Ba2YOsO6 (Fm-3m): calculated and measured properties

Curie-Weiss temperature. Calculations give -379 K with r2SCAN. Measurements give -700 K (double perovskite).